First-principles data

Al6SbAsTe4 (C2/m)
functional: DFT-HSE06
density of states within about 0.4 eV of the Fermi level: 0.244 states/eV per atom
energy of mixing from Al3SbTe2 and Al3AsTe2 in the Immm structure: 2.151 meV/atom

BaRu2SiP (I4mm)
functional: AM05
theoretical band gap: 0.00 eV

Pb6SiO8 (F-43m)
functional: DFT-r2SCAN
formation energy: -1.61 eV per atom

FeB-type TiSi (Pnma), -0.5% isotropic strain within the (001) plane
functional: PBEsol+DMFT
largest lasting moment of a d shell in the paramagnet: 0.036 μB
largest instantaneous moment of a d shell: 1.638 μB
mass enhancement of the quasiparticles: 1.135